gas-phase reaction Hf(OMe)3(OSiMe3) → Hf(OMe)3 + OSiMe3 / PBE0-D3(BJ) (remark: not checked against measurements) / ΔS of reaction at T = 298 K and p = 1 bar: 193 J/(mol K)
substitutional Ge on the W site in amorphous Ni55W45, site average / r²SCAN (remark: not checked against measurements; a learned potential made the glass; some hops end in hardly any well; only 1 site gave a value; sites were chosen for an easy hop of the host's atom) / migration barrier into a neighboring W vacancy: 0.10 eV
amorphous indium gallium zinc oxide with an atomic ratio of In:Ga:Zn = 5:1:3, Zn atom (bonded to 3 O; to 5 O without the defect; 3.36 Å from the defect) at interstitial H (charge -1; as H on metal; nearest metals In at 1.8 Å, In at 1.9 Å, Zn at 2.8 Å, Ga at 2.9 Å and Zn at 3.2 Å) / r²SCAN (remark: such values missed their lab check; a learned potential made the glass; usually not the lowest form at this charge) / electric quadrupole interaction constant C_Q(⁶⁷Zn): 43.8 MHz / EFG tensor asymmetry: 0.63
substitutional silicon defect (Si_C) near the Al2O3-on-SiC interface (4H polytype, (0001) plane), 5.8 Å into 4H-SiC from interface 2 (C face, (000-1), 4H-SiC/Al2O3), site bonded to 4 Si / HSE (remark: one site in one model; this method missed its lab check) / Fermi level above the 4H-SiC VBM at which charge states +1 and 0 have equal formation energy: 0.32 eV / +1/0 transition level below the CBM of 4H-SiC: 2.81 eV / trap energy ET − EV for the +1/0 transition, with respect to the a-Al2O3 valence band: 2.89 eV / conduction band minimum of amorphous Al2O3 minus the (+1/0) charge transition level: 2.55 eV
gas-phase oxidative addition Mo(EtCp)2 + NH3 → MoH(EtCp)2(NH2) / PW6B95-D3(BJ)//ωB97X-D3(BJ) (remark: the same calculation in ωB97M-V missed its lab check on transition metals' reaction enthalpies) / ΔrH(298 K): -49.7 kJ/mol
CuPd [Pm-3m], cleavage on the (100) plane, cut between atomic planes 1.49 Å apart, with Cu outermost on one side and Pd on the other / r²SCAN / energy per unit area to pull the two half-crystals rigidly apart by 0.15 Å: 0.089 J/m2 / energy per unit area to pull the two half-crystals rigidly apart by 0.3 Å: 0.313 J/m2 / energy per unit area to pull the two half-crystals rigidly apart by 0.45 Å: 0.607 J/m2 / energy per unit area to pull the two half-crystals rigidly apart by 0.6 Å: 0.947 J/m2 / energy per unit area to pull the two half-crystals rigidly apart by 0.65 Å: 1.063 J/m2 / energy per unit area to pull the two half-crystals rigidly apart by 0.8 Å: 1.410 J/m2
bare W(110), surface W atom (bonded to 10 W, and to Cl and Al of the adsorbate; 0.1 Å above the adsorbate-free surface's top heavy atom) beside the adsorbed product of the step AlCl3 → AlCl2* + Cl*, coverage 0.88 per nm² / PBEsol ΔSCF on r2SCAN+rVV10 geometries (remark: its lab check passed, but had no case like this; the product may have lower forms) / EB(W 4f7/2) (EF = 0, calibrated to one experimental line): 31.35 eV / XPS chemical shift of W 4f7/2 from the substrate component: -0.04 eV
reaction Ir(C2H4)2(acac)* → Ir(C2H4)(acac)* + C2H4* on Ir(111) precovered with 5.6 NH per nm², 1.61 nm² cell, acac: acetylacetonate / rev-vdW-DF2 (remark: the layer has a lower arrangement that the search missed; the layer rearranges into a higher form than its reference, and a lower one may exist; the search may have missed a lower arrangement of the layer) / Ir-C bond length in the transition state (breaking bond): 3.08 Å / imaginary frequency of the transition state (magnitude, rigid slab): 65 cm^-1 / Q_ads^TS (Bader, net): -0.44 e / zero-point vibrational energy correction to the forward reaction barrier: -0.11 eV
monoclinic Ga2O3, Ag substituting for Ga, charge 0, spin 1, on the Ga site with 6 O at a mean 2.00 Å, about Cs symmetry, nucleus: O with 2 Ga at 1.83 to 1.93 Å and 1 Ag at 2.11 Å, 2.11 Å from the atom with the most spin, mean of 2 alike / PBEsol on HSE06 geometries / a_iso(¹⁷O): -27.6 MHz / ¹⁷O dipolar hyperfine coupling T (A∥ = a_iso + 2T): -17.5 MHz / eQV_zz/h at the ¹⁷O nucleus: 5.83 MHz / site spin magnetisation (Voronoi-cell integration): 0.218 electrons
Si0.5Ge0.5(100)-(2×1), with one H on each dimer atom, recoil ejection of GeH from the surface, kick 50° from the outward normal at a random open azimuth to the group GeH as a whole, which has 2 Ge-Ge and 1 Ge-Si bonds to the surface and whose Ge lies 1.45 Å below the highest atom, 1.22 nm² cell at 0 K, one trajectory after a recoil of 9.039 eV / r2SCAN molecular dynamics / max. GeH restoring force: 2.03 eV/Å / upward displacement of the GeH at maximum restoring force: 0.950 Å / θ of ejected GeH (from the normal, on clearing the surface): 72 degrees / tangential translational energy of the GeH fragment as it breaks free of the surface: 1.56 eV / ro-vibrational KE of GeH upon detachment from the surface: 0.17 eV / substrate kinetic energy as GeH escapes from the surface: 0.73 eV
interstitial H in amorphous In-Sn oxide (In:Sn = 9:1), mean over sites / HSE (remark: a learned potential made the glass; not checked against measurements; the RPA puts such levels lower in energy) / +1/-1 charge-state transition level measured downward from the CBM (non-hydride configurations excluded at -1): -1.50 eV
InGaZnO4 in the amorphous state, reaction In-O + HBr → In-Br + H-O of one molecule with one In-O bond, for one 2.07 Å In–O bond giving a low product, where the attacked In has 6 O nearest neighbours and the leaving O has 1 Ga and 2 In at 98° and 159° to the bond / PBE0-D3(BJ) on r2SCAN+rVV10 geometries (remark: the same calculation in r2SCAN+rVV10 missed its lab check on reaction energies; a learned potential made the glass; other bonds change too; the search is unsure in glasses with a metal; the molecule falls apart with no barrier) / ΔrE relative to the infinitely separated molecule and glass, negative if exoergic: -0.40 eV
B4 ZnO, Cd substituting for Zn neighboring a Zn monovacancy, ground-state configuration along the migration path / HSE (remark: a rival form or path lies close; not checked against measurements) / trace of the relaxation volume tensor for q = -2, EF at the VBM: 8.9 Å3 / V_rel (q = -2, EF = CBM): 3.7 Å3
fluorinated rutile SnO2(110) surface with F coverage of 9.3 nm⁻², reaction Sn(N2H4)* + N2H4(g) → Sn(N2H4)2* at a top Sn atom (originally bonded to 5 O and 1 F), A = 1.29 nm² per surface cell / rev-vdW-DF2//r2SCAN+rVV10 (remark: not checked against measurements; a state may be metastable; sensitive to the slab's thickness) / reaction energy of the ligand's uptake: -0.10 eV
Ge–H bond cleavage in GeH3-H by NH2O⁻ in aqueous solution, microsolvated by 3 additional H2O, c(etchant) = 1 mol/L, direct path without an adduct / PBE0-D3(BJ)/SMD//B3LYP-D4 (remark: this method missed its lab check; a lower path may exist; ωB97M-V's barriers for Ge and SiGe are far above those from measured etch rates) / largest free energy barrier at 25 °C measured from the reactants or any preceding minimum: 123.4 kJ/mol / log10(k_Eyring/s⁻¹) per bond at 25 °C with 1 mol/L etchant: -8.8
Mo(PF3)3* dissociation to Mo(PF3)2* and PF3* on the silicon-terminated hexagonal MoSi2(10-11) surface / harmonic transition-state theory on r2SCAN+rVV10//rev-vdW-DF2 (remark: the same calculation in rev-vdW-DF2 missed its lab check on barriers) / log10 of the rate constant of the forward reaction in s⁻¹ at 200 °C: -5.7 / log10 of the rate constant of the forward reaction in s⁻¹ at 300 °C: -2.3 / log10 of the rate constant of the forward reaction in s⁻¹ at 400 °C: 0.1 / log10 of the reverse rate constant in s⁻¹ at 300 °C, per site at unit coverages: 0.3